First-principles data

[DFT-PBEsol] hexagonal indium niobium carbide InNbC2 in P63mc, #186, phosphorus-for-carbon substitution (next to 3 In and 1 Nb), 1 in 16: computed max. energy gap near E_F = 0.287 eV, computed energy gap between occupied and unoccupied states = 0.000 eV
[DFT-PBEsol] monoclinic ordered In0.6Ga0.4Sb in C2, #5, (100) surface plane, 20.1 Å film: avg. NN distance r_NN = 2.743 Å, z_max − z_min of the slab's atomic positions = 19.12 Å, minimum interatomic distance = 2.643 Å
[DFT-PBEsol] orthorhombic silver tantalum sulfide AgTaS3 in Cmcm, #63, (110) surface plane, 13.0 Å film: electron work function = 5.3 eV
[DFT-r2SCAN] monoclinic ordered W0.5Mo0.5GeSi in C2/m, #12, neutral antisite tungsten on the molybdenum sublattice, 36-atom cell: density of states within about 0.4 eV of the Fermi energy = 0.144 states/eV per atom